First-principles data

| Crystal | System | Method | Remark | Result |
|---|---|---|---|---|
| free-standing 8-cation-layer (10-10) slab of hexagonal P-3m1 La2O3 | indexed on a 3.9 × 3.9 × 6.1 Å cell, bare | r2SCAN+rVV10 | not checked against measurements; the k-mesh can miss a band edge | electron affinity (E_vac − bulk E_C), higher-E_vac face 1.44 eV; electron affinity E_vac − E_C (bulk E_C, lower of the two faces' vacuum levels) 1.40 eV |
| unsupported (111) nanosheet comprising 3 cationic layers of orthorhombic Pca21-HfO2 | polar axis c, with 4 × (O replaced by 2 F) on each face per 45 Å² cell | r2SCAN+rVV10 | not checked against measurements; it may have no barrier to the lower form; only metastable; the k-mesh can miss a band edge | electron affinity (EA) based on the bulk conduction band edge, on the face with positive polarisation charge 4.39 eV; electron affinity E_vac − E_C (bulk E_C, surface with negative bound polarization charge) 5.03 eV |
| a free-standing (011) film of 8 cation layers cut from polar orthorhombic (Pca21) Hf0.5Zr0.5O2 | polar axis c, Hf and Zr in alternate planes, bare | one-shot HSE06 on r2SCAN+rVV10 orbitals and geometries | not checked against measurements; it may have no barrier to the lower form; only metastable; the k-mesh can miss a band edge | electron affinity (EA) based on the bulk conduction band edge, on the face with positive polarisation charge 0.33 eV; electron affinity E_vac − E_C (bulk E_C, surface with negative bound polarization charge) 2.07 eV |
| freestanding (111)-oriented nonpolar Pbcn ZrO2 thin film with a thickness of 3 cation layers | indexed on a 5.0 × 5.6 × 5.2 Å cell, bare | r2SCAN+rVV10 | not checked against measurements; the Pbcn crystal isn't quite a minimum; it may have no barrier to the lower form; only metastable; the k-mesh can miss a band edge | electron affinity (E_vac − bulk E_C), higher-E_vac face 2.59 eV; electron affinity E_vac − E_C (bulk E_C, lower of the two faces' vacuum levels) 2.14 eV |
| substrate-free ultrathin film of anatase-type TiO2 (parent space group I41/amd, (101) orientation, 6 cation layers) | 2×1 cell, bare, doped with 1 La for Ti and 1 F for O per 39 Å² cell, dopants in the outermost cation layer | one-shot HSE06 on r2SCAN+rVV10 orbitals and geometries | not checked against measurements; one-shot gaps come out too wide in this compound; the k-mesh can miss a band edge | electron affinity (E_vac − E_C), near-dopant face 2.20 eV; far-side electron affinity 4.24 eV; calculated E_g (counting any surface states) 4.11 eV |